DFT results

| Crystal | Symmetry | System | Theory | Remark | Step dipole moment per period (positive if it lowers the work function) [D] |
|---|---|---|---|---|---|
| Ni | Fm-3m | A step (close-packed, with a square microfacet) on the (111) surface, unreconstructed, one layer high, from the vicinal (223) surface with terraces 9.9 Å wide | LDA on rescaled PBEsol geometries | such dipoles came out smaller than the few measured ones | 0.129 |